First-principles data

Q: What does MACE-MPA-0 (machine-learned potential) give for Cu<sub>2</sub>PtNiSr<sub>4</sub>P<sub>4</sub> (Imm2) (-2% biaxial strain in the (001) plane)?
A: The energy difference ΔE with respect to the unstrained lattice is 7.349 meV/atom and the average of the two in-plane principal stresses (tension taken as positive) is -2.879 GPa.

Task: estimate the mBEEF result for Pb<sub>3</sub>SrS<sub>4</sub> (R-3m) (+1% uniaxial strain along [1-100]).
Answer: energy difference ΔE with respect to the unstrained lattice 0.525 meV/atom and applied uniaxial stress (σ > 0 for tension) 0.692 GPa